DFT results

Task: estimate the DFT-HSE06 result for the tetragonal Zr-In-Al compound ZrInAl₂(100) surface in I-4m2, tetragonal (4.0 Å thick film) (remark: doubtful).
Answer: density of states N(E) averaged over approximately E_F ± 0.2 eV 0.434 states/eV per atom

Task: estimate the DFT-HSE06 result for trigonal Pt-Ni-Ag-Al compound PtNiAgAl₃ in P3m1, trigonal (remark: doubtful).
Answer: density of states N(E) averaged over approximately E_F ± 0.2 eV 0.310 states/eV per atom

Task: estimate the DFT-PBEsol result for the orthorhombic rhodium silicide Rh₅Si₃(010) surface in Pbam, orthorhombic (15.2 Å thick film).
Answer: density of states N(E) averaged over approximately E_F ± 0.2 eV 0.586 states/eV per atom

Q: What does HISS give for the tetragonal Ta-W-Mo compound Ta₃WMo₂(101) surface in P4/mmm, tetragonal (9.1 Å thick film)?
A: The density of states N(E) averaged over approximately E_F ± 0.2 eV is 0.609 states/eV per atom.

Task: estimate the BEEF-vdW result for the rhombohedral Sc-Pt-Ag compound Sc₄Pt₂Ag(10-11) surface in R-3m, rhombohedral (11.8 Å thick film).
Answer: density of states N(E) averaged over approximately E_F ± 0.2 eV 0.962 states/eV per atom

Task: estimate the DFT-PBEsol result for tetragonal LaRh₂SbAs in P4/nmm, tetragonal.
Answer: density of states N(E) averaged over approximately E_F ± 0.2 eV 0.653 states/eV per atom

Q: What does r2SCAN+SOC give for the orthorhombic tantalum aluminum boride TaAlB(001) surface in Cmcm, orthorhombic (4.6 Å thick film) (remark: doubtful)?
A: The density of states N(E) averaged over approximately E_F ± 0.2 eV is 0.353 states/eV per atom.

Task: estimate the DFT-HSE06 result for the monoclinic Rh-Ga compound Rh₂Ga₅(001) surface in C2/c, monoclinic (7.1 Å thick film).
Answer: density of states N(E) averaged over approximately E_F ± 0.2 eV 0.260 states/eV per atom

Task: estimate the HSE03 result for the orthorhombic Hf₂Nb₂CN₂(100) surface in Imm2, orthorhombic (8.8 Å thick film).
Answer: density of states N(E) averaged over approximately E_F ± 0.2 eV 0.347 states/eV per atom

Task: estimate the DFT (LDA) result for the rhombohedral palladium nickel antimonide Pd₃NiSb₈(0001) surface in R-3, rhombohedral (7.4 Å thick film).
Answer: density of states N(E) averaged over approximately E_F ± 0.2 eV 0.696 states/eV per atom

Q: What does HISS give for the tetragonal Zn-Al compound Zn₇Al(100) surface in I4/mmm, tetragonal (5.8 Å thick film) (remark: doubtful)?
A: The density of states N(E) averaged over approximately E_F ± 0.2 eV is 0.299 states/eV per atom.

Q: What does DFT (LDA) give for the cubic Ti-Cr-Ir compound Ti₂CrIr(110) surface in Fm-3m, cubic (8.6 Å thick film)?
A: The density of states N(E) averaged over approximately E_F ± 0.2 eV is 1.026 states/eV per atom, the near-E_F spin polarization is -19.12 % and the largest single-site spin moment (m_max) is 3.150 Bohr magnetons.

Q: What does PBEsol+SOC give for the (100) surface of NpNi2Ge2 in I4/mmm (6.0 Å film) (remark: not the ground state; doubtful)?
A: The density of states N(E) averaged over approximately E_F ± 0.2 eV is 1.813 states/eV per atom, the largest single-site spin moment (m_max) is 3.609 Bohr magnetons and the maximum absolute local orbital moment is 4.007 Bohr magnetons.

Task: estimate the DFT-r2SCAN result for orthorhombic W-Pt compound WPt₅ in Cmmm, orthorhombic.
Answer: density of states N(E) averaged over approximately E_F ± 0.2 eV 0.853 states/eV per atom

Q: What does DFT-HSE06 give for the trigonal hafnium zirconium carbide HfZr₂C₃(10-10) surface in P-3m1, trigonal (5.7 Å thick film)?
A: The density of states N(E) averaged over approximately E_F ± 0.2 eV is 0.281 states/eV per atom.

Task: estimate the DFT-HSE06 result for the (001) surface of LaRhSi in P213 (9.5 Å film).
Answer: density of states N(E) averaged over approximately E_F ± 0.2 eV 0.558 states/eV per atom

Task: estimate the DFT-r2SCAN result for the tetragonal W-Mo-Cr compound WMoCr(100) surface in P4/nmm, tetragonal (9.1 Å thick film).
Answer: density of states N(E) averaged over approximately E_F ± 0.2 eV 0.832 states/eV per atom

Q: What does DFT-PBEsol give for the rhombohedral Pd-Ni-Sn compound PdNi₂Sn₄(10-11) surface in R-3m, rhombohedral (10.6 Å thick film)?
A: The density of states N(E) averaged over approximately E_F ± 0.2 eV is 0.501 states/eV per atom.

Q: What does DFT-PBEsol give for the (100) surface of RuCo2Ni2 in C2/m (10.8 Å film)?
A: The density of states N(E) averaged over approximately E_F ± 0.2 eV is 1.570 states/eV per atom, the near-E_F spin polarization is -26.85 % and the largest single-site spin moment (m_max) is 1.625 Bohr magnetons.

Q: What does DFT-PBEsol give for rhombohedral Ag-Cu-Sn compound AgCu₂Sn₄ in R-3m, rhombohedral (remark: doubtful)?
A: The density of states N(E) averaged over approximately E_F ± 0.2 eV is 0.414 states/eV per atom.

Q: What does vdW-DF2 give for the (010) surface of RuCo2Ni2Al5 in Amm2 (6.0 Å film)?
A: The density of states N(E) averaged over approximately E_F ± 0.2 eV is 0.706 states/eV per atom and the largest single-site spin moment (m_max) is 0.006 Bohr magnetons.

Task: estimate the PBEsol+U result for a (001)-cut slab of Tm (roughly 8 Å in thickness, outermost Tm sites occupied by Y) (remark: doubtful).
Answer: density of states N(E) averaged over approximately E_F ± 0.2 eV 2.686 states/eV per atom and near-E_F spin polarization -3.05 %

Q: What does DFT-r2SCAN give for the trigonal lithium yttrium copper phosphide LiYCu₂P₂(10-10) surface in P-3m1, trigonal (3.4 Å thick film)?
A: The density of states N(E) averaged over approximately E_F ± 0.2 eV is 0.253 states/eV per atom.

Task: estimate the N12 result for the (10-10) surface of Hf2IrAl3 in P63/mmc (13.5 Å film).
Answer: density of states N(E) averaged over approximately E_F ± 0.2 eV 0.907 states/eV per atom

Q: What does rev-vdW-DF2 give for a sheet of HfSnS2Te2 in P2/m (2 layers)?
A: The density of states N(E) averaged over approximately E_F ± 0.2 eV is 0.171 states/eV per atom.

Task: estimate the DFT-HSE06 result for a (100)-cut slab of Zr-Au-Al compound ZrAu₂Al₂ (roughly 8 Å in thickness, outermost Al sites occupied by In) (remark: doubtful: the cells may differ in a second way, such as a distortion that only some of them made, so their differences needn't come from the stated change).
Answer: density of states N(E) averaged over approximately E_F ± 0.2 eV 0.422 states/eV per atom

Task: estimate the DFT-HSE06 result for the (10-10) surface of ScZr2N3 in P-3m1 (5.5 Å film).
Answer: density of states N(E) averaged over approximately E_F ± 0.2 eV 0.346 states/eV per atom

Q: What does DFT-r2SCAN give for the (010) surface of Pt5Pd4 in Immm (16.5 Å film)?
A: The density of states N(E) averaged over approximately E_F ± 0.2 eV is 1.937 states/eV per atom.

Q: What does DFT-PBEsol give for tetragonal La-Y-Au-Zn compound LaYAuZn in P4mm, tetragonal?
A: The density of states N(E) averaged over approximately E_F ± 0.2 eV is 0.868 states/eV per atom, the Fermi-surface average of v_F is 3.079 10⁵ m/s, the polycrystalline shear modulus in the Voigt-Reuss-Hill approximation is 28.57 GPa, the Young's modulus E in the Hill approximation is 75.51 GPa, the C11 is 98.34 GPa and the C12 is 59.51 GPa.

Task: estimate the DFT-HSE06 result for the orthorhombic chromium nitride Cr₄N(010) surface in Fdd2, orthorhombic (9.2 Å thick film).
Answer: density of states N(E) averaged over approximately E_F ± 0.2 eV 0.420 states/eV per atom

Task: estimate the DFT-r2SCAN result for cubic Nb-W-Mo compound Nb₂WMo in F-43m, cubic.
Answer: density of states N(E) averaged over approximately E_F ± 0.2 eV 0.631 states/eV per atom and Fermi-surface average of v_F 7.553 10⁵ m/s

Task: estimate the DFT (LDA) result for cubic Mn-Cu-In compound MnCu₂In in Fm-3m, cubic.
Answer: density of states N(E) averaged over approximately E_F ± 0.2 eV 0.369 states/eV per atom, Fermi-surface average of v_F 7.227 10⁵ m/s, near-E_F spin polarization -8.61 % and largest single-site spin moment (m_max) 3.448 Bohr magnetons